Computed values

Calculations on α-quartz SiO2 (0001) carrying 9.7 F/nm² and an adsorbed HF coverage of 2.8 per nm² (simulation cell with a 1.44 nm² cross-section parallel to the surface) with r²SCAN+rVV10 (remark: a rebuilt layer, which a real surface needn't reach) yield a broken back-bond count per simulation cell of 3.

With r²SCAN ΔSCF, we obtain for the O atom (of those within 4 Å) whose 1s level changes most at an O vacancy (charge +2) in amorphous Ga-Zn oxide (Ga:Zn = 1:5) (remark: not checked against measurements; a learned potential made the glass; without the cell's charged background, about 0.2 eV higher per unit of positive charge; some sites include a lasting rearrangement of the glass) a mean O 1s core-level binding-energy shift over 29 sites (relative to the O mean in the defect-free film) of 0.40 eV, a shift in O 1s core-electron binding energy (ΔCEBE) from the O average of the film without defects, minimum of 29 sites of -0.85 eV, a ΔBE(O 1s) relative to the O mean in the defect-free film (max of 29 sites) of 1.28 eV, an O 1s core-level binding energy shift relative to the O average in the defect-free film, averaged over the 5 sites bonded to 1 Ga and 2 Zn of 0.50 eV, an O 1s core-level binding energy shift relative to the O average in the defect-free film, averaged over the 12 sites bonded to 1 Ga and 3 Zn of 0.49 eV and an O 1s BE shift vs. the defect-free film's O mean (average of the 3 sites with 3 Zn as bonded neighbors) of -0.56 eV.

With LAK on r²SCAN geometries, we obtain for an O atom (bonded to 4 In; 2.91 Å from the defect) at an O vacancy (charge 0; the missing O was bonded to 3 In; nearest metals In at 1.7 Å, In at 1.8 Å, In at 2.1 Å, In at 3.5 Å and In at 3.8 Å) in amorphous In-Zn-O with In:Zn = 5:1 (remark: such values missed their lab check; a learned potential made the glass; it may ionize in a larger cell) a NQCC C_Q for ¹⁷O of 4.38 MHz.

Calculations on an N atom (bonded to 2 C and Si, and to Si of the surface; N-C 1.51 to 1.52 Å, N-Si 1.93 Å, N-surface Si 1.86 Å) of intact adsorbed SiH2(NEt2)2 on pristine (0001) facet of β-phase Si3N4 (θ = 0.67 nm⁻²) with r²SCAN ΔSCF on r²SCAN+rVV10 geometries (remark: not checked against measurements; the surface is metastable, as it has a lower form; partly dissociated, with a bond stretched by over 18%; at best metastable, as a reacted form is lower) yield a N 1s XPS binding-energy shift relative to N bonded to 2 C and Si in gaseous bis(diethylamino)silane (BDEAS) of 1.60 eV, an initial-state part of the N 1s shift (relative to N bonded to 2 C and Si in gaseous SiH2(NEt2)2) of 2.95 eV and a final-state (screening) part of the N 1s shift (relative to N bonded to 2 C and Si in gaseous SiH2(NEt2)2) of -1.35 eV.

Calculations on an O atom (bonded to 2 In and 2 Zn at 1.92 to 2.58 Å) in amorphous In-Zn oxide (In:Zn = 1:2) (defect-free, quenched sample 4) with r2SCAN meta-GGA (remark: such values missed their lab check; a learned potential made the glass) yield a NQCC C_Q for ¹⁷O of 3.14 MHz and an EFG asymmetry parameter η of 0.54.

With r2SCAN meta-GGA, we obtain for Li in an interstitial position adjacent to Sn on a lattice site (Li_i–Sn_Ge) in Ge (+1 charge state, lattice parameters fixed at experimental values) (remark: such values missed their lab check; one k-point can split like atoms by about 0.3 eV) an initial-state Ge 2p BE shift vs. the perfect crystal (avg. of 2 atoms, 2.2 Å from defect center) of 0.23 eV, an initial-state Ge 2p BE shift vs. the perfect crystal (avg. of 4 atoms, 3.2 Å from defect center) of 0.31 eV, an average initial-state Ge 2p core-level shift (CLS, binding-energy scale) from pristine bulk for 2 atoms in the shell 3.6 Å from the defect center, lower in value of the shell's 2 environments of 0.06 eV, an initial-state Ge 2p core-level binding energy shift relative to the pristine crystal, averaged over 2 atoms at 3.6 Å from the defect center (higher value of 2 inequivalent site types at that distance) of 0.37 eV, an initial-state shift in Ge 2p core-electron binding energy (ΔCEBE) from its perfect-crystal value, for a single atom 4.3 Å from the defect center of 0.32 eV and an initial-state Ge 2p BE shift vs. the perfect crystal (avg. of 3 atoms, 5.1 Å from defect center) of 0.14 eV.

Calculations on the band of the O-H stretch of hydrogen-bonded OH bonded to three Al (the lower in wavenumber of 2 such; one mode per cell) at the reacting site after the step O-H* + HfCl4 → O-HfCl3* + HCl on hydroxylated (1-102) face of α-Al2O3 with 4.1 singly coordinated and 4.1 multiply coordinated OH groups per nm² (cell covering 1.2 square nanometres) with GGA-PBEsol (remark: not checked against measurements; the product may have lower forms) yield an infrared band strength per cell for out-of-plane polarisation of 150 km/mol.

With LAK with a full core hole on r²SCAN geometries, we obtain for an O atom (neighbours Ga at 1.92 Å (which has 4 O), Ga at 1.94 Å (4 O), Ga at 2.02 Å (4 O), Zn at 2.05 Å (4 O); 3.96 Å from the defect) at an O vacancy (charge +2; the missing O was bonded to 2 Ga and 1 Zn; nearest metals Ga at 2.0 Å, Ga at 2.1 Å, Zn at 2.5 Å, Ga at 3.3 Å and Ga at 3.4 Å) in amorphous Ga-Zn-O with Ga:Zn = 1:1 (broadening of 1 eV, energy axis shifted so the ZnO peak matches experiment) (remark: such values missed their lab check; a learned potential made the glass) an O K-edge onset energy (σ = 0.25 Mb) of 533.08 eV, an O K-edge XAS centroid (528–548 eV) of 538.75 eV and an energy of the sole O K-edge XANES peak of 535.3 eV.

With r²SCAN+rVV10, we obtain for the band of the wag of SiH2 bonded to N and O (one mode per cell) at the reacting site before the step O-H* + O-SiH2(NHtBu)* → (O)2SiH2* + tBuNH2 (earlier: SiH2(NHtBu)2 binds at O-H and loses NHtBu as tBuNH2) on amorphous InGaZnO4 slab bearing 6.9 OH per square nanometer of surface (cell covering 1.2 square nanometres) (remark: one small patch, and a learned potential made the glass) a relative weight of the specified vibration in the band of 77 %.

Calculations on a C atom (bonded to 3 H and C; C-C 1.48 Å) of intact adsorbed acetylacetone (enol) on hydroxylated monoclinic HfO2(-111), with 2.3 terminal OH, 2.3 bridging OH and 2.3 H2O per nm² (coverage 0.76 per nm²) with HSE06 ΔSCF on r²SCAN+rVV10 geometries (remark: its lab check passed, but had no case like this; at best metastable, as a reacted form is lower) yield a C 1s core-level binding energy (CLBE, from the surface's pre-adsorption vacuum level, aligned to one measured peak) of 291.53 eV.

Calculations on an added Sc atom in Al3Sc (space group Pm-3m) (having taken the site of one Al, which it pushed off) with LAK + defect scattering theory (remark: not checked against measurements; less reliable, as a host atom has left its site) yield a residual resistivity per atomic percent in the dilute limit of 26.9 μΩ cm per at.%.

Calculations on Zn-doped AlSb (F-43m, 6.25% of Al sites substituted, 1.1×10²¹ cm⁻³) (periodic dopant array, charge state q = 0, cell fixed to the undoped r2SCAN+rVV10 lattice, no SOC) with HSE06 on r²SCAN geometries (remark: not checked against measurements) yield a folding-corrected band slope dE/dk at the Fermi surface relative to the undoped band's of 1.02, a Fermi-surface spectral weight of the unfolded band of 86 %, a Zn contribution to the band at the Fermi level of 2.9 % and a fraction of the band on the replaced host atom prior to doping, at the Fermi surface of 0.9 %.

Calculations on a Ga atom (with a share of the trapped electrons; neighbours O at 1.84, 1.89 and 1.94 Å; nearest metal In at 2.74 Å; 1.8 Å from the defect) at an O vacancy (charge 0; the missing O was bonded to 2 In and 1 Ga; nearest metals In at 1.8 Å, Ga at 1.8 Å, In at 2.5 Å, Ga at 3.6 Å and Ga at 3.6 Å) in amorphous In-Ga-O with In:Ga = 1:2 with LAK ΔSCF on r²SCAN geometries (remark: not checked against measurements; a learned potential made the glass) yield a Ga 2p XPS binding energy shift vs. the mean over Ga atoms in the defect-free film of -0.51 eV.

Calculations on outward hopping of C at the Al termination of Al3Ta(110) (C coverage 1.4 nm⁻², lowest-energy subsurface site (depth ≤ 2.15 Å) → lowest-energy adsorption site) with RPBE + harmonic transition-state theory on rescaled rev-vdW-DF2 geometries and vibrations (remark: not checked against measurements) yield a decadic logarithm of the 200 °C rate coefficient in s⁻¹ of -6.1, a decadic logarithm of the 300 °C rate coefficient in s⁻¹ of -2.7 and a decadic logarithm of the 400 °C rate coefficient in s⁻¹ of -0.4.

With r²SCAN+rVV10, we obtain for a C atom (in C2H6N; bonded to 3 H and N; one of 2 alike) of reacted ZrCp(NMe2)3 (split into C9H17FN2Zr (with F from the slab, on F) and C2H6N (on Si)) on Si(100)-(2×1):F with F–Si–Si–F dimers (θ = 0.85 nm⁻²) (remark: other products may be lower) a length of the shortest carbon–hydrogen bond of 1.09 angstrom, a longest C–H bond of 1.10 angstrom, a bonded C–N distance of 1.46 angstrom and a height h above the top non-H atom of the adsorbate-free slab of 1.3 angstrom.

Calculations on H transfer to the surface (SiH2Cl2* → SiHCl2* + H*) on the Si-terminated NbSi2(10-12) slab with a preadsorbed F layer of 16.3 atoms nm⁻² (1.53 nm² of surface per periodic cell) with r²SCAN+rVV10//rev-vdW-DF2 (remark: the same calculation in rev-vdW-DF2 missed its lab check on clean surfaces' barriers; the layer has a lower arrangement that the search missed; the surface itself rearranges; counts from the reactant's rearranged layer; may include a further rebuilding of the surface; no saddle, and the path may rise further) yield an apparent barrier along the proposed path, referenced to the gas-phase reactant of 1.07 eV.

With DD-r²SCAN, we obtain for substitutional Al on the Si site (AlSi) in 3C-SiC (spin magnetic moments of 1 and 0 μB in charge states 0 and -1, respectively) (remark: from an extrapolated curve; such values missed their lab check) a relaxation energy in charge state 0, from the equilibrium geometry of charge state -1 of 0.23 eV and a Huang-Rhys parameter for charge state 0, from the relaxed geometry of charge state -1 of 3.6.

Calculations on an O atom (bonded to 1 In, 2 Ga and 1 Zn; 3.92 Å from the defect) at interstitial H (charge -1; as a hydroxyl; nearest metals In at 2.6 Å, Zn at 2.6 Å, In at 2.7 Å, Ga at 2.8 Å and Ga at 3.0 Å) in In-Ga-Zn oxide (amorphous, 3:2:1 metal atomic ratio) with r2SCAN meta-GGA (remark: not checked against measurements; a learned potential made the glass; it may ionize in a larger cell; metals trap two of the electrons, and in HSE06 such forms are almost never as stable as charge +1; without the cell's charged background, about 0.2 eV higher per unit of positive charge; with the core hole its sign may differ) yield an initial-state O 1s core-level binding energy shift relative to the O average in the defect-free film of 0.32 eV and an initial-state contribution to the O 1s binding energy shift, referenced to the same atom with no defect present of 0.00 eV.

Calculations on substitutional Sr on the Hf site adjacent to substitutional C on the O site (SrHf–CO) in HfZrO4 (space group Pc) (polar orthorhombic phase, Hf and Zr in alternate (001) planes, charge +1, spin 1/2, on the O site with 2 Hf and 2 Zr at a mean 2.19 Å, about C1 symmetry, nucleus: O with 1 C at 1.39 Å, 2 Hf at 2.18 to 2.34 Å and 1 Zr at 2.31 Å, 1.39 Å from the atom with the most spin) with HSE06 hybrid DFT (remark: this charge is never the stable one) yield a ¹⁷O isotropic hyperfine coupling constant of -10.8 MHz, a ¹⁷O dipolar hyperfine coupling T (A∥ = a_iso + 2T) of -14.7 MHz, an electric quadrupole interaction constant eQV_zz/h of O-17 of -6.69 MHz, an EFG asymmetry parameter η of 0.35, a local spin population from Voronoi analysis of 0.086 electrons and an integrated s spin density inside the atomic PAW sphere of 0.001 electrons.

With LDA on r²SCAN+rVV10 geometries, we obtain for an MFM capacitor of tetragonal (P4mm) PbTiO3 (001) with its Ru-terminated RuAl(001) top and bottom electrodes shorted (thickness 16 cation planes, TiO2 at the lower interface and PbO at the upper, CsCl-type RuAl electrodes at the film's in-plane lattice constant, abrupt interfaces, one domain, P↑ pointing at the top interface) (remark: not checked against measurements; the electrode is strained by up to 8.0%) an electric field across the film thickness (negative when opposing the polarisation) of -0.6 MV/cm.

With harmonic transition-state theory on RPBE//rev-vdW-DF2, we obtain for SiI2OC(CH3)(CHC(CH3)(O))* → acac* + SiI2* on Co/Si-terminated CoSi2(110) (acac: acetylacetonate) a log10(k_f/s⁻¹) at 200 °C of 8.0, a log10(k_f/s⁻¹) at 300 °C of 8.8 and a log10(k_f/s⁻¹) at 400 °C of 9.3.

With r²SCAN+rVV10, we obtain for the short-circuited CoSi2/o-Hf0.5Zr0.5O2/CoSi2 heterostructure (polar Pca2_1 phase, Si-terminated electrodes, all layers (001)-oriented) (8 cation planes thick, ordered alloy, fluorite-type CoSi2 strained to fit the film, abrupt single-domain model, polarization counted from cubic fluorite, with 1/2 O removed and 1/2 N added for each outermost cation at its top interface, polarized toward the top interface, at the interface that the polarization points toward) (remark: not checked against measurements; the electrode is strained by up to 5.1%) an interfacial Zr–Si contact density (Zr in the film, Si in the electrode) of 15.1 per nm², a closest Zr(film)···Si(electrode) contact of 2.87 angstrom, an average Zr–Si contact length (Zr in the film, Si in the electrode) of 2.96 angstrom, an interfacial Hf–Si contact density (Hf in the film, Si in the electrode) of 15.1 per nm², a closest Hf(film)···Si(electrode) contact of 2.91 angstrom and an average Hf–Si contact length (Hf in the film, Si in the electrode) of 3.00 angstrom.

Calculations on gaseous MoCl4(NMe2) (name: tetrachloro(dimethylamido)molybdenum) with binary-encounter-Bethe (BEB) theory on G0W0 levels//ωB97X-D3(BJ) (remark: not checked against measurements) yield an electron-impact ionisation rate coefficient for Maxwellian electrons at kT = 2 eV of 6.9e-16 m³/s, an electron-impact ionisation rate coefficient for Maxwellian electrons at kT = 3 eV of 5.9e-15 m³/s, an electron-impact ionisation rate coefficient for Maxwellian electrons at kT = 5 eV of 3.9e-14 m³/s and an electron-impact ionisation rate coefficient for Maxwellian electrons at kT = 10 eV of 2e-13 m³/s.

With RPBE//r²SCAN+rVV10, we obtain for the reaction Sn(SCH3)* + 3 F* → Sn vacancy + SnF3(SCH3)(g) at a top Sn atom (originally bonded to 5 O and 1 F) on fluorinated rutile SnO2(110), with 9.3 F per nm² (1.29 nm² cell) (remark: not checked against measurements; a structure isn't fully relaxed; its electronic state is in doubt; sensitive to the slab's thickness) a desorption energy (E_des) of the etch product of 2.22 eV.